Simulation summary

1. a-InGaZnO4 with OH coverage of 6.9 nm⁻², N atom (bonded to 2 C and Ga) of intact adsorbed Ga(NMe2)3, surface coverage 0.86 nm⁻²: PBEsol ΔSCF on r2SCAN+rVV10 geometries (remark: not checked against measurements; one small patch, and a learned potential made the glass; the surface is metastable, as it has a lower form; a bond of the surface opens) core-level N 1s binding-energy shift (relative to N bonded to 2 C and Ga in gaseous Ga(NMe2)3) -0.80 eV
2. Si(001) with an overlayer of Si3N4, N atom (bonded to 1 H at 1.02 Å and 2 Si at 1.71 to 1.76 Å; 3.2 Å from the defect's centre; 0.2 Å into the amorphous Si3N4 from the interface) at interstitial H (charge +1; 0.9 Å into the amorphous Si3N4 from the interface) in a stack: HSE06 ΔSCF (remark: atoms' shifts narrowly missed their lab check; one small model of the interface; a bond of the stack has broken) N 1s core-level shift with respect to the mean binding energy in the interior of a-Si3N4 without the defect 0.23 eV